First-principles data

With DFT (r2SCAN), we obtain for Ca3SiN3H (C2/c) an electron mass (along a) of 0.73 m_e, an electron mass (along b) of 2.5 m_e and an electron mass (along c) of 5.8 m_e.
Calculations on Na3ScMo2O6 (C2/m) with r²SCAN+U yield an electron mass (at 16° from c) of 6.3 m_e, an electron mass (at 16° from the normal to the bc plane) of 8.2 m_e and an electron mass (along b) of 8.6 m_e.
With r²SCAN+rVV10, we obtain for CsErS2 (P6_3/mmc) an electron mass (in the ab plane) of 0.45 m_e and an electron mass (along c) of 0.53 m_e.
Calculations on Ca7H12Br2 (P-6) with DFT (r2SCAN) yield an electron mass (in the ab plane) of 4.0 m_e and an electron mass (along c) of 2.6 m_e.
With r²SCAN+rVV10, we obtain for CH5ClN6 (P2_1/c) an electron mass (at 16° from [101]) of 1.5 m_e and an electron mass (at 3° from [10−1]) of 6.0 m_e.
Calculations on Tl2Pb2Se3 (C2/m) with r²SCAN+rVV10 yield an electron mass (at 3° from [10−1]) of 0.15 m_e, an electron mass (at 28° from the normal to the ab plane) of 0.18 m_e and an electron mass (along b) of 0.23 m_e.
With DFT (r2SCAN), we obtain for KRhVS3 (P21/m) an electron mass (along b) of 3.2 m_e, an electron mass (at 7° from the normal to the ab plane) of 3.8 m_e and an electron mass (at 7° from a) of 18 m_e.
With r²SCAN+rVV10, we obtain for RbNaSe (P4/nmm) an electron mass (in the ab plane) of 0.27 m_e and an electron mass (along c) of 0.26 m_e.
Calculations on Rb2MgBr3Cl (Immm) with r²SCAN+rVV10 yield an electron mass (along b) of 0.34 m_e, an electron mass (along a) of 0.38 m_e and an electron mass (along c) of 0.40 m_e.
With r²SCAN+rVV10, we obtain for Cs2TiSe4 (C2/m) an electron mass (at 6° from the normal to the bc plane) of 3.0 m_e, an electron mass (at 6° from c) of 8.0 m_e and an electron mass (along b) of 13 m_e.
With r²SCAN+rVV10, we obtain for C14H32Br6P2Se (P-1) an electron mass (at 17° from the normal to the ab plane) of 1.1 m_e, an electron mass (at 2° from b) of 5.3 m_e and an electron mass (at 23° from a) of 24 m_e.
With DFT (r2SCAN), we obtain for AgNbS4 (P1) an electron mass (at 16° from [10−1]) of 1.5 m_e, an electron mass (at 6° from [1−11]) of 2.3 m_e and an electron mass (at 18° from [111]) of 3.5 m_e.